First-principles data

At the GGA-PBEsol level, a neutral vacancy on the Ti sublattice (site 2 of 3) in ZrTi3O8 (space group Pm) (24-atom supercell) (remark: doubtful: differences from other cells or methods may come from unequal k-meshes, smearings or other settings) shows a max. atomic spin moment ms of 0.578 μB. At the r²SCAN level, a nanosheet of Cr2SOBr2 shows a max. atomic spin moment ms of 3.044 μB. According to LDA, a sheet of NiIBr (space group R3m) (4 layers) has a max. atomic spin moment ms of 1.246 μB. At the optB88-vdW level, LiAgReI6 (space group R3) shows a max. atomic spin moment ms of 2.257 μB.